Within DFT-r2SCAN, MnCoP2 (P21/m) is found to have a largest spin moment within a sphere of 1.77 μB.
Within r2SCAN+U, monoclinic Y2MgCoO6 (P2_1/c) is found to have a largest spin moment within a sphere of 0.98 μB and a best other order less best altermagnet of -0.7 meV per magnetic atom.
monoclinic BaCu2F6 (C2/m) was studied in r2SCAN+U, where its largest spin moment within a sphere equals 0.81 μB.
Within DFT-r2SCAN, GdCuO3 (Pnma) is found to have a largest spin moment within a sphere of 6.88 μB and a best other order less best altermagnet of -0.9 meV per magnetic atom.
Within DFT-r2SCAN, Mn2S3 (P-31c) is found to have a largest spin moment within a sphere of 4.04 μB and a best other order less best altermagnet of -19 meV per magnetic atom.
monoclinic TlMnSnCl5 (C2/c) was studied in r2SCAN+U+rVV10, where its largest spin moment within a sphere equals 4.33 μB.
triclinic BiMnVO5 (P-1) was studied in r2SCAN+U, where its largest spin moment within a sphere equals 4.17 μB.
Within DFT-r2SCAN, hexagonal HfFe3Ge2 (P6_3/mmc) is found to have a largest spin moment within a sphere of 2.80 μB, a mean spin splitting in the top 1 eV of filled states of 0.053 eV, a mean spin splitting in the bottom 1 eV of empty states of 0.074 eV, a largest spin polarisation of a current of 0.0 % and a best other order less best altermagnet of 21 meV per magnetic atom.
orthorhombic Rh2VSi (Cmcm) was studied in DFT-r2SCAN, where its largest spin moment within a sphere equals 1.47 μB.
Within r2SCAN+rVV10, PdCrTe4 (C2/m) is found to have a largest spin moment within a sphere of 2.99 μB.
tetragonal NiPdCu2 (P4/mmm) was studied in DFT-r2SCAN, where its largest spin moment within a sphere equals 0.52 μB.
monoclinic NbI3 (C2/m) was studied in r2SCAN+rVV10, where its largest spin moment within a sphere equals 1.14 μB.
tetragonal V2Pd9In (P4/mmm) was studied in DFT-r2SCAN, where its largest spin moment within a sphere equals 1.67 μB.
Within DFT-r2SCAN, Ca3MnTa3N8 (R-3m) is found to have a largest spin moment within a sphere of 2.70 μB.
Within r2SCAN+U, monoclinic Tl2AcPuO6 (C2/m) is found to have a largest spin moment within a sphere of 1.27 μB.
Within DFT-r2SCAN, ScCrRh4Ga2 (P4/mmm) is found to have a largest spin moment within a sphere of 2.95 μB.